Simulation summary

At the PET-MAD-S 1.6 (machine-learned potential) level, In5GaAlAs7 in R3m shows an elastic modulus C44 of 42.69 GPa, a Hill-averaged Poisson ratio of 0.313, a longitudinal sound velocity vl (polycrystalline) of 4.040 km s⁻¹, a vt (polycrystal) of 2.107 km s⁻¹ and an elastic Debye temperature θD of 251.6 K.

At the MACE-MPA-0 (machine-learned potential) level, Ag6Co in R-3 shows an elastic modulus C44 of 24.55 GPa, a Hill-averaged Poisson ratio of 0.355, a longitudinal sound velocity vl (polycrystalline) of 3.618 km s⁻¹, a vt (polycrystal) of 1.715 km s⁻¹ and an elastic Debye temperature θD of 223.1 K.